Calculations on Ca2FeO3Br (#129) with optB86b-vdW (remark: not the ground state; doubtful: it includes the strain energy of another functional's geometry) yield a formation energy of -2.42 eV atom⁻¹.
Calculations on PdCrSe4 (#10) with vdW-DF-cx yield a net magnetic moment μ of 0.41 μ_B/atom.
Calculations on CdHg4Se3STe (#20) (-2% biaxial strain in the (010) plane) with PET-MAD-S 1.6 (machine-learned potential) yield a V/N of 29.6 Å3/atom.
Calculations on Sc2VAsO8 (#38) (+0.75% biaxial strain in the (001) plane) with HSE06 hybrid DFT yield a V/N of 13.2 Å3/atom.